{"compound": "hexagonal La2O3", "space_group": "P-3m1", "system": "Al on La's site next to interstitial O, charge -2, atom: O with 6 La at 2.44 to 2.76 Å and 8 O at 2.62 to 3.12 Å, part of the defect", "method": "r2SCAN ΔSCF", "remark": "such values missed their lab check", "O 1s BE shift referenced to the mean over O sites in the pristine host [eV]": -1.06, "O 1s initial-state CLS vs. site-averaged O in the defect-free host [eV]": -1.05, "final-state contribution to the O 1s core-level shift relative to the average over O sites in the perfect crystal [eV]": -0.01}
{"compound": "reaction Rh(EtCp)(cod)* + O* → Rh(cyclo[C(CHCH3)CHCHCHCH])(cod)* + OH* on Rh(111) precovered with 7.6 O per nm²", "system": "1.57 nm² cell, cod: 1,5-cyclooctadiene", "method": "rev-vdW-DF2", "remark": "this method missed its lab check on clean surfaces' barriers; the layer has a lower arrangement that the search missed; the search may have missed a lower arrangement of the layer; it binds differently on the clean surface; the clean surface's cell may differ in width", "ΔΔE_TS (covered − clean, each vs. gas phase) [eV]": 0.82}